Calculated properties

Bi2 O7 Ra3 (space group I4/mmm) | r²SCAN | density: 9.08 g/cm^3 | decomposition energy ΔE_d (compound minus competing phases): -1 meV atom⁻¹ | cohesion energy: 4.46 eV atom⁻¹ | density of states at the Fermi energy: 0.16 per eV per atom
Ba2 Bi1 In1 Se5 (space group Cmc2_1) | GGA-PBE | density: 5.82 g/cm^3 | decomposition energy ΔE_d (compound minus competing phases): -24 meV atom⁻¹ | cohesion energy: 3.65 eV atom⁻¹; vs experiment: density = 6.049 g/cm³ (single crystal, 293 K, X-ray density, single-crystal X-ray diffraction)
NiAl (nickel monoaluminide) (space group P2_13) | GGA-PBE | density: 5.75 g/cm^3 | decomposition energy ΔE_d (compound minus competing phases): 24 meV atom⁻¹ | cohesion energy: 4.73 eV atom⁻¹ | density of states at the Fermi energy: 0.32 per eV per atom; vs experiment: NiAl (Pm-3m): density = 5.86 g/cm³
Ba2FeOsO6 (space group P63mc) | r²SCAN | density: 7.46 g/cm^3 | decomposition energy ΔE_d (compound minus competing phases): -21 meV atom⁻¹ | cohesion energy: 5.60 eV atom⁻¹
As1 Mg1 Rb1 (space group P4/nmm) | GGA-PBE | density: 3.46 g/cm^3 | decomposition energy ΔE_d (compound minus competing phases): -106 meV atom⁻¹ | cohesion energy: 2.41 eV atom⁻¹
TlCl3 (thallium(III) chloride) (space group C2/c) | r²SCAN | density: 3.88 g/cm^3 | decomposition energy ΔE_d (compound minus competing phases): 38 meV atom⁻¹ | cohesion energy: 2.33 eV atom⁻¹; vs experiment: TlCl3 (C2/m): density = 4.7 g/cm³ (298 K), cohesive energy = 2.23 eV per atom (heats of formation)
Lu3AuO (space group Pm-3m) | r²SCAN | density: 12.87 g/cm^3 | decomposition energy ΔE_d (compound minus competing phases): 146 meV atom⁻¹ | cohesion energy: 5.42 eV atom⁻¹ | density of states at the Fermi energy: 0.51 per eV per atom
SiBr4 (silicon tetrabromide) (space group P2_1/c) | r2SCAN+D4 | density: 3.39 g/cm^3 | decomposition energy ΔE_d (compound minus competing phases): -123 meV atom⁻¹; vs experiment: SiBr4 (phase not stated): density = 3.292 g/cm³ (202 K)
tetragonal yttrium oxychloride (space group P4/nmm) | r²SCAN | density: 4.59 g/cm^3 | decomposition energy ΔE_d (compound minus competing phases): 17 meV atom⁻¹ | cohesion energy: 6.18 eV atom⁻¹
Lu2Bi2Hf3S12 (space group C2/m) | r2SCAN+rVV10 | density: 5.87 g/cm^3 | decomposition energy ΔE_d (compound minus competing phases): 59 meV atom⁻¹ | cohesion energy: 5.28 eV atom⁻¹
Ba1 Lu2 Ni1 O5 (space group Pnma) | r2SCAN+U | density: 8.82 g/cm^3 | decomposition energy ΔE_d (compound minus competing phases): 1 meV atom⁻¹
Cs2Sn5Br12 (space group Cmmm) | r2SCAN+rVV10 | density: 4.34 g/cm^3 | decomposition energy ΔE_d (compound minus competing phases): 56 meV atom⁻¹ | cohesion energy: 3.00 eV atom⁻¹
F6 Ga1 Ta1 (space group R3), spin-restricted | r²SCAN | density: 4.16 g/cm^3 | cohesion energy: 5.05 eV atom⁻¹
UB12 (space group Fm-3m) | GGA-PBE | density: 5.91 g/cm^3 | decomposition energy ΔE_d (compound minus competing phases): -77 meV atom⁻¹ | cohesion energy: 6.52 eV atom⁻¹ | density of states at the Fermi energy: 0.37 per eV per atom; vs experiment: density = 5820 kg/m³ (UB12 type)
Ba1 O6 Sn1 Ti2 (space group I4mm) | r²SCAN | density: 5.40 g/cm^3 | decomposition energy ΔE_d (compound minus competing phases): 59 meV atom⁻¹ | cohesion energy: 6.11 eV atom⁻¹
Cl6 Re1 V1 (space group P-31c) | r2SCAN+U+rVV10 | density: 4.09 g/cm^3 | decomposition energy ΔE_d (compound minus competing phases): 14 meV atom⁻¹